{"compound": "triclinic C5H11F4N2P", "space_group": "P-1, #2", "method": "r²SCAN+rVV10", "electron density-of-states effective mass [m_e]": 2.0, "effective conduction band density of states (300 K) [cm⁻³]": 7e+19, "CB1–CB2 separation [eV]": 0.28, "m_h [m_e]": 5.8, "valence-band density-of-states effective mass [m_e]": 9.1, "valence band effective density of states N_v at room temperature [cm⁻³]": 6.9e+20}
{"compound": "cubic Cs4CaGe3Br12", "space_group": "Im-3m, #229", "method": "r²SCAN+rVV10", "electron density-of-states effective mass [m_e]": 1.5, "effective conduction band density of states (300 K) [cm⁻³]": 4.8e+19, "CB1–CB2 separation [eV]": 0.00, "m_h [m_e]": 0.24, "valence-band density-of-states effective mass [m_e]": 0.22, "valence band effective density of states N_v at room temperature [cm⁻³]": 2.6e+18}